AuO$_2$Rb$_5$Te in P4/mmm | GGA-PBEsol | V/N: 33 A^3/atom
TbTi2Ga4 in I4/mmm, No. 139 | GGA-PBEsol | V/N: 17 A^3/atom